Simulation summary

DFT-PBEsol gives Ti$_{3}$VRh$_{2}$Pt$_{2}$ [#69] (remark: not the ground state; doubtful) a density of states within about 0.4 eV of the Fermi level of 1.076 states/eV per atom, a shear modulus (Hill average) of 88.29 GPa, a Young's modulus (Hill average) of 234.2 GPa, a highest zone-centre vibration of the computed cell of 308.9 cm⁻¹, an energy of mixing from V2RhPt and Ti2RhPt in the P4/mmm structure of 16.71 meV/atom and a Poisson's ratio (Hill average) of 0.327.

DFT (LDA) predicts that Si$_{4}$Se$_{7}$S [#156] has a volume of 20.3 Å³/atom.

DFT-PBEsol gives InGa$_{5}$As$_{3}$Sb$_{3}$ [#156] (+2.4% biaxial strain in the (0001) plane) a volume of 27.5 Å³/atom.

r²SCAN+D3(BJ) predicts that TeSe$_{2}$ [#12] (-4.5% biaxial strain in the (100) plane) has an energy relative to the unstrained cell of 37.04 meV/atom and a mean in-plane stress, positive in tension of -3.830 GPa.